Computed values

Q: What does r²SCAN give for the Sc2RhAl (111) surface (space group Fm-3m, cubic)?
A: The work function is 3.77 eV.

Q: What does r²SCAN give for the (219) surface of Pd4Cu3Al2 (space group I4/mmm)?
A: The work function is 4.54 eV.

Task: estimate the r²SCAN result for the (01-13) surface of Sc2C (space group P-3m1).
Answer: work function 3.13 eV

Q: What does r2SCAN+rVV10 give for the V5GeB2 (001) surface (space group I4/mcm, tetragonal)?
A: The work function is 4.78 eV.

Task: estimate the r²SCAN result for the PaZnGa (10-12) surface (space group P63/mmc, hexagonal).
Answer: work function 3.69 eV

Q: What does r²SCAN give for the (101) surface of Fe8Si (space group I4/mmm)?
A: The work function is 4.00 eV.

Task: estimate the r²SCAN result for the (150) surface of La2Pt4Ga3 (space group Cmce).
Answer: work function 3.45 eV

Q: What does r²SCAN give for the (10-10) surface of D019 Co3Pt (space group P63/mmc)?
A: The work function is 4.96 eV.

Task: estimate the r²SCAN result for the TaFeGe (101) surface (space group Pnma, orthorhombic).
Answer: work function 4.33 eV

Q: What does r²SCAN give for the antiperovskite Ho3InN (110) surface?
A: The work function is 2.76 eV.

Task: estimate the r²SCAN result for the HfTa5Nb6 (101) surface (space group Immm, orthorhombic).
Answer: work function 3.89 eV

Q: What does r²SCAN give for the Li3ZnAl2 (101) surface (space group P21/m, monoclinic)?
A: The work function is 2.77 eV.